Computed values

compound, space group, system, method, remark, result
BN, "F4̄3m, no. 216", "nitrogen monovacancy, N↑ − N↓ equivalent to 1 μB at q = 0 and 0 μB at q = -1", HISS, a lower electronic state was found; such values missed their lab check, vertical photoionization energy for electron emission from charge state -1 3.32 eV; vertical emission energy for recombination of a valence band hole with the defect in charge state -1 3.33 eV
bilayer of MoSSe (Se-Mo-S from the bottom) on MoSSe (S-Mo-Se from the bottom) sliding from AbA BcB to AbA CaC stacking, -, "layers pressed together at 2 GPa, registry given from bottom to top, anions as capital letters", rev-vdW-DF2, the same calculation in r2SCAN+rVV10 missed its lab check; sensitive to the choice of valence shells, width of a shear domain wall in the Frenkel–Kontorova model 2.95 nm
amorphous SrTiO3, -, "reaction Sr-O + NH3 → Sr-NH2 + H-O of one molecule with one Sr-O bond, at one 2.5 Å bond picked as typical, with the attacked Sr bonded to 8 O, and the leaving O to 1 Ti and 3 Sr at angles of 94°, 106° and 114° to the bond", PBE0-D3(BJ) on r2SCAN+rVV10 geometries, not checked against measurements; a learned potential made the glass; other bonds change too; the search is unsure in glasses with a metal, insertion energy of the intact molecule from the gas phase to a site beside the bond in the empty glass 0.77 eV
wurtzite GaN, "P6₃mc, no. 186", "sulfur-lithium pair (S_N–Li_Ga), charge +1, spin 1, about Cs symmetry, nucleus: N with 4 Ga at 1.94 to 1.96 Å, 3.0 Å from the atom with the most spin, mean of 2 alike", DD-PBE0 on HSE06 geometries, -, isotropic hyperfine parameter A_iso of ¹⁴N 1.41 MHz; ¹⁴N dipolar HFCC A_dip (A∥ = A_iso + 2A_dip) 1.33 MHz; ¹⁴N NQCC 0.23 MHz; spin density integrated over the atom's Voronoi cell 0.046 electrons
gas-phase reaction SiCl(NH₂)₃ + NH₃ → Si(NH₂)₄ + HCl, -, -, PW6B95-D3(BJ)//ωB97X-D3(BJ), the same calculation in ωB97M-V missed its lab check on activation energies, "TS enthalpy at 298 K relative to separated reactants (singlet pathway, step 2 of 2) 3.9 kJ mol⁻¹"
gas-phase dissociative ionization e⁻ + Zr(NMe2)(OH) → Zr(OH) + NMe2⁺ (rearranged) + 2 e⁻, -, -, r2SCAN-D4//ωB97X-D3(BJ), not checked against measurements; a ground state's spin is unsure, 0 K thermochemical limit for the reaction 9.72 eV
rhombohedral BaTiO₃, "R3m, no. 160", oxygen-site arsenic, HSE06, an unsure finite-size correction; the host's gap is unsure; not checked against measurements, (7+/5+) charge transition level above the VBM 1.47 eV; (7+/5+) charge transition level below the CBM 2.69 eV
•Si≡C3 defect near the SiO₂/4H-SiC(112̄0) interface, -, "0.8 Å into the 4H-SiC from interface 1, total charge 0, reaction: Si-H + H2O → Si-OH + H2", HSE06, one path at one site in one model; the reactants have a lower arrangement; not checked against measurements, reactant-state energy measured from the neutral passivated site and a gas-phase H₂O molecule at infinite separation 0.01 eV
hydroxylated anatase TiO₂ (001) facet with 4.7 singly coordinated OH groups per nm², -, "C atom (bonded to 3 H and In; one of 3 alike) of intact adsorbed InMe3, adsorbed at a surface density of 0.78 × 10¹⁴ per cm²", PBEsol ΔSCF on r2SCAN+rVV10 geometries, not checked against measurements; the real surface's full reconstruction is left out, C 1s XPS chemical shift vs. gas-phase In(CH3)3 (C bonded to 3 H and In) -0.85 eV
ruthenium silicide RuSi, "Pm3̄m, no. 221", "lithium diffusion via vacancies, replacing silicon, with a silicon-site vacancy as its partner", RPBE on r2SCAN geometries, not checked against measurements; may not be converged with the cell's size, binding energy of the solute–vacancy pair (positive values mean binding) -0.31 eV
a-SiCN:H with 21 at.% H (modeled as Si₄₆N₃₂C₂₆H₂₈), -, "reaction Si-H + H2 → Si-H + H2 of one molecule with one Si-H bond, at one 1.49 Å bond picked for a low transition state, with the attacked Si bonded to 1 H, 1 N and 2 C, and the leaving H to 1 Si, in the product", r2SCAN+rVV10, the glass is a bond-switching model, Si–H distance (attacked atom to the molecule's attacking atom) 1.49 Å
the aqueous cleavage of the Si-O bond of Si(OSiH3)3-OH (a cluster model of SiO2) by water (helped by acetic acid), -, "3 further explicit waters, etchant at 1 mol/L, associative path", r2SCAN-D4/SMD//B3LYP-D4, this method missed its lab check; the change with temperature is unreliable, log10 of the per-bond transition state theory rate in s⁻¹ at 80 °C in 1 M etchant 2.6